Computed values

HISS run on SnVW (110) surface (space group I4/mmm, tetragonal), slab thickness = 8.9 Å finished: computed electronic band gap = 0.00 eV